Task: estimate the r²SCAN ΔSCF on r²SCAN+rVV10 geometries result for a C atom (in a molecule with no bond to the surface; bonded to 3 H and C; one of 6 alike) of intact adsorbed 2,2,6,6-tetramethyl-3,5-heptanedione (enol) on SiO<sub>2</sub>(101) (α-cristobalite, single SiOH: 4.9 nm⁻²) (adsorbed at a surface density of 0.61 × 10¹⁴ per cm²) (remark: its lab check passed, but had no case like this).
Answer: C 1s core-electron binding energy (CEBE) from the adsorbate-free substrate's vacuum level on a scale anchored to one measured line 290.27 eV

Q: What does RPBE ΔSCF on r²SCAN+rVV10 geometries give for a C atom (bonded to H and 2 C, and to 2 Ru of the surface; one of 3 alike) of intact adsorbed Mo(C6H6)2 on clean Ru(0001) (adsorbed at a surface density of 0.99 × 10¹⁴ per cm²) (remark: its lab check passed, but had no case like this; partly dissociated, with a bond stretched by over 18%; at best metastable, as a reacted form is lower)?
A: The C 1s BE (vs. E<sub>F</sub>, one-point calibration to experiment) is 284.80 eV.

Task: estimate the r²SCAN ΔSCF on r²SCAN+rVV10 geometries result for a C atom (in C2H6N; bonded to 3 H and N; C-N 1.46 Å) of reacted Ta(NMe2)5 (split into C8H24N4Ta (on Mo and O) and C2H6N (on Mo)) on Mo(110)-(2×1) with 0.5 ML of O in threefold hollow sites (adsorbed at a surface density of 0.89 × 10¹⁴ per cm²) (remark: its lab check passed, but had no case like this; other products may be lower).
Answer: C 1s BE (vs. E<sub>F</sub>, one-point calibration to experiment) 285.28 eV

Task: estimate the r²SCAN ΔSCF on r²SCAN+rVV10 geometries result for a C atom (bonded to 3 H and C) of intact adsorbed acetic acid on OH-terminated amorphous HfO<sub>2</sub> (6.7 OH nm⁻²) (adsorbed at a surface density of 0.84 × 10¹⁴ per cm²) (remark: its lab check passed, but had no case like this; one small patch, and a learned potential made the glass).
Answer: C 1s core-electron binding energy (CEBE) from the adsorbate-free substrate's vacuum level on a scale anchored to one measured line 290.70 eV

Q: What does PBEsol ΔSCF on r²SCAN+rVV10 geometries give for a C atom (in CH; bonded to H, and to O and Ir of the surface) of reacted CH2 (split into CH (on Ir and O) and H (on Ir)) on O-covered Ir(111) (0.25 ML, fcc sites, 2×2) (adsorbed at a surface density of 0.98 × 10¹⁴ per cm²) (remark: other products may be lower)?
A: The C 1s BE (vs. E<sub>F</sub>, one-point calibration to experiment) is 285.26 eV.

Task: estimate the r²SCAN ΔSCF on r²SCAN+rVV10 geometries result for a C atom (in CH3; bonded to 3 H, and to Si of the surface) of reacted AlMe2Cl (split into CH3AlClF (with F from the slab, on F) and CH3 (on Si)) on Si(100)-(2×1):F with F–Si–Si–F dimers (adsorbed at a surface density of 0.85 × 10¹⁴ per cm²) (remark: its lab check passed, but had no case like this; other products may be lower).
Answer: C 1s core-electron binding energy (CEBE) from the adsorbate-free substrate's vacuum level on a scale anchored to one measured line 289.95 eV

Q: What does HSE06 ΔSCF on r²SCAN+rVV10 geometries give for a C atom (bonded to 3 H and C; one of 2 alike) of intact adsorbed AlMe2(OiPr) on surface-hydroxylated (0001) α-Al<sub>2</sub>O<sub>3</sub> (areal density of bridging OH = 15.3 nm⁻²) (adsorbed at a surface density of 0.73 × 10¹⁴ per cm²) (remark: its lab check passed, but had no case like this)?
A: The C 1s core-electron binding energy (CEBE) from the adsorbate-free substrate's vacuum level on a scale anchored to one measured line is 288.92 eV.